Computed values

* hexagonal tantalum nitride (TaN) (P-6m2), Cu impurity, chemical potentials bounded by the elemental phases or spontaneous vacancy formation, competing compounds not considered: PBEsol on r2SCAN geometries (remark: the same calculation in r2SCAN missed its lab check; may not be converged with the cell's size; this route is in doubt) equilibrium activation energy of diffusion by N vacancies, from its most stable site (Ta-rich) 6.65 eV, equilibrium activation energy of diffusion by N vacancies, from its most stable site (N-rich) 14.66 eV
* cubic zirconium nitride (ZrN) (Fm-3m), Pt impurity, chemical potentials bounded by the elemental phases or spontaneous vacancy formation, competing compounds not considered: RPBE on r2SCAN geometries (remark: the same calculation in r2SCAN missed its lab check) equilibrium activation energy of diffusion by N vacancies, from its most stable site (Zr-rich) 3.12 eV, equilibrium activation energy of diffusion by N vacancies, from its most stable site (N-rich) 6.75 eV